Calculated properties

According to DD-PBE0, one added water molecule, intact or split into two hydroxyls, in amorphous In-Ga oxide (In:Ga = 3:1) (at a site beside a void where it rests at charge 0 as two hydroxyls, with O bonded to Ga at 2.17 Å, In at 2.21 Å, In at 2.29 Å, and O bonded to In at 2.16 Å, In at 2.19 Å, In at 2.35 Å) (remark: a learned potential made the glass; not checked against measurements, and a related check on crystals missed; one site in one model) has a dissociation energy ΔE_diss (intact molecule → two hydroxyls) of -1.21 eV.